First-principles data

cubic HfN (Fm-3m, No. 225), Nb diffusing by the vacancy mechanism, occupying the Hf lattice site, associated with a missing Hf atom; r²SCAN; net Bader charge of the Nb atom in the transition state: 1.49 e; transition-state niobium magnetic moment: 0 μB; transition-state relaxation volume: 2.8 Å^3; shortest Nb–N separation in the transition-state geometry: 1.98 angstrom
Ta5N6 (P63/mcm), Nb on Ta's site, the lowest of the inequivalent sites; r²SCAN; partial charge on niobium from Bader analysis: 1.66 e; μ(Nb): 0 μB; relaxation volume: 0.3 Å^3; closest Nb-N contact: 2.20 angstrom
hexagonal Ti3SiC2 (P6_3/mmc, No. 194), single additional Nb atom, having replaced one Ti by kick-out, that Ti pushed off its site; r²SCAN; partial charge on niobium from Bader analysis: 1.41 e; μ(Nb): 0.02 μB; relaxation volume: 16.5 Å^3; closest Nb-C contact: 2.15 angstrom; closest Nb-Si contact: 2.71 angstrom
orthorhombic IrSi (Pnma, No. 62), Nb diffusing by the vacancy mechanism, Ir-site species + V_Ir pair, cell setting with b < a < c; r²SCAN; net Bader charge of the Nb atom in the transition state: 1.08 e; transition-state niobium magnetic moment: 0 μB; transition-state relaxation volume: 5.5 Å^3; shortest Nb–Si separation in the transition-state geometry: 2.52 angstrom; shortest Nb–Ir separation in the transition-state geometry: 2.86 angstrom
interstitial Nb in amorphous WSi2, initially placed in the largest voids and relaxed, averaged over sites; r²SCAN (remark: a learned potential made the glass); Bader charge of Nb at rest: 0.93 e; QTAIM atomic volume of Nb at the equilibrium position: 13.9 Å^3; magnetic moment of Nb at rest: 0 μB; d_NN of Nb at its relaxed site: 2.52 angstrom